Calculated properties

- wurtzite aluminum nitride in P6₃mc, #186, Ti–Li defect pair (Ti_Al–Li_Al), charge -2, spin 1/2, about Cs symmetry, nucleus: Al with 4 N at 1.85 to 1.90 Å, 3.21 Å from the atom with the most spin, mean of 2 alike: HSE06 (remark: the isotropic part lacks core polarization) isotropic ²⁷Al hyperfine coupling a 9.01 MHz, axial ²⁷Al hyperfine coupling b (A∥ = a + 2b) 0.86 MHz
- α-Al2O3 in R-3c, Mg on Al's site next to Si on Al's site, charge +1, spin 1/2, about C1 symmetry, nucleus: Al with 6 O at 1.83 to 1.98 Å, 1.87 Å from the atom with the most spin: HSE06 (remark: the isotropic part lacks core polarization) isotropic ²⁷Al hyperfine coupling a -23.9 MHz, axial ²⁷Al hyperfine coupling b (A∥ = a + 2b) 0.94 MHz